Computed values

When the reaction HfCl4 → HfCl3* + Cl* at a full inhibitor layer of N,N-dimethylaniline (bound by PhNMe2 → C8H10N* + ½ H2; 2.0 per nm²), less one molecule per cell, on clean tungsten (110) surface (1.48 nm² cell) is calculated with rev-vdW-DF2//r2SCAN+rVV10 (remark: not checked against measurements), the reaction energy (from the separated reactants to the adsorbed products) is -2.91 eV. We ran transition-state theory on rev-vdW-DF2//r2SCAN+rVV10 on the reaction O-[C3H9Si]* + MoO2Cl2 → O-MoOCl2(O[C3H9Si])* at a full inhibitor layer of (dimethylamino)trimethylsilane (bound by SiMe3(NMe2) + H* → SiC3H9* + C2H7N; 2.7 per nm²) on amorphous WO3 with an OH density of 4.1 nm⁻², as a model of native W oxide (1.46 nm² cell, gas at 10 Pa) (remark: not checked against measurements; one patch of a glass that a learned potential made; the product can fall back, so it assumes a further step that takes 1 s; with estimated vibrations) and found that its log10 of the net rate per site in s⁻¹, ignoring competing reactions (250 °C) is -15.9, its log10 of the net rate per site in s⁻¹, ignoring competing reactions (400 °C) is -14.2 and its log10 of the net rate per site in s⁻¹, ignoring competing reactions (550 °C) is -14.1. We ran PW6B95-D3(BJ)//ωB97X-D3(BJ) on ZrCl4 + Si2H6 → Zr(SiH3)Cl3 + SiH3Cl (silylation, gas phase) (remark: not checked against measurements) and found that its reaction enthalpy at 298 K is 109.6 kJ/mol. When HfAg (space group P4/nmm) (r2SCAN structure) is calculated with r2SCAN + Boltzmann transport with a constant mean free path (remark: this method missed its lab check; a component's sign depends on the scattering that is assumed), the ordinary weak-field Hall coefficient at 295 K (negative if electron-like) (field along a) is 1.71 ×10⁻¹⁰ m³/C, the ordinary weak-field Hall coefficient at 295 K (negative if electron-like) (field along c) is 0.066 ×10⁻¹⁰ m³/C and the ordinary weak-field Hall coefficient at 295 K (negative if electron-like) (averaged over directions) is 1.16 ×10⁻¹⁰ m³/C. When the reaction Hacac → acac* + H* (by O-H scission; Hacac = acetylacetone (enol)) on a-Al2O3 slab with 7.2 surface OH per nm² (1.11 nm² cell, gas at 10 Pa) is calculated with transition-state theory on rev-vdW-DF2//r2SCAN+rVV10 (remark: this method missed its lab check on sticking probabilities; a lower path may exist; one patch of a glass that a learned potential made; the slab has a lower form; with estimated vibrations), the log10 of the rate constant of the reaction from the adsorbed state in s⁻¹ (250 °C) is 4.1. We ran HSE06 on substitutional N at the O site in a-InGaZnO with In:Ga:Zn = 5:1:3 (at an O site originally bonded to Zn at 2.06 Å, In at 2.09 Å, In at 2.12 Å, In at 2.46 Å) (remark: a learned potential made the glass; not checked against measurements, and a related check on crystals missed; the RPA puts such levels lower in energy; one site in one model) and found that its transition level below conduction band (+1/-1) is 0.54 eV. We ran PBE0-D3(BJ)/SMD//B3LYP-D4 on the reaction of Si(OH)3-OH with the NH2O⁻ ion in water that breaks the Si-O bond (3 further explicit waters, etchant at 1 mol/L, associative path) (remark: this method missed its lab check; the change with temperature is unreliable) and found that its log10 of the Eyring rate per bond in s⁻¹ (80 °C, 1 mol/L of etchant) is 0.6. We ran RPBE on r2SCAN+rVV10 geometries on one Pt atom adsorbed on 4% biaxially tensile-strained free-standing pristine graphene (remark: not checked against measurements) and found that its barrier to pass through the sheet from where it lands is 7.35 eV. We ran r2SCAN on the inclusion of four hexagonally stacked layers on (111) in AlN (space group F-43m) (both faces together) (remark: not checked against measurements) and found that its fault energy is -330 mJ/m² and its fault energy before relaxation is -314 mJ/m². When a free-standing (-111) slab of monoclinic (P21/c) Hf0.5Zr0.5O2 with 6 cation layers (Hf and Zr in alternate planes, bare) is calculated with r2SCAN+rVV10 (remark: the same calculation in HSE06 missed its lab check; the k-mesh can miss a band edge), the ionisation energy (from the bulk band edge, mean of both faces) is 7.21 eV. When a 3-layer stack of InSe in AbbA BccB CbbC stacking (sites lettered from the bottom, anions in capitals) is calculated with LDA (remark: not checked against measurements), the spacing between the facing atomic planes of layers 1 and 2 (from the bottom) is 2.868 Å and the spacing between the facing atomic planes of layers 2 and 3 (from the bottom) is 2.948 Å. When the reaction O-H* + LaCp3 → O-La(C5H5)2* + CpH (LaCp3 = tris(cyclopentadienyl)lanthanum) on amorphous SiO2 with 4.1 OH per nm² (1.45 nm² cell) is calculated with optB88-vdW//r2SCAN+rVV10 (remark: r2SCAN+rVV10 missed its lab check on barriers; one patch of a glass that a learned potential made; the slab has a lower form), the activation barrier (from the adsorbed state) is 0.62 eV and the transition-state energy (relative to the separated reactants) is -1.14 eV.